According to r2SCAN, Cs4Ca4AsPSb2 (Aem2) has a longest Cs bond length in the first coordination shell of 4.719 Å. According to HSE06, Cs$_{2}$H$_{2}$Te (C2/c) ((010) biaxial strain, ε = +2%) has a longest Cs bond length in the first coordination shell of 4.748 Å and a perpendicular strain ε$_{⊥}$ along the (010) normal of -2.466 %. According to HSE06, CsYHgSe$_{3}$ (Cmcm) (ε_[010] = +0.75%, uniaxial) has a longest Cs bond length in the first coordination shell of 4.270 Å and a strain averaged over the two transverse directions of -0.095 %. According to r2SCAN, CsPbI$_{3}$ (Cmcm) has a longest Cs bond length in the first coordination shell of 4.041 Å.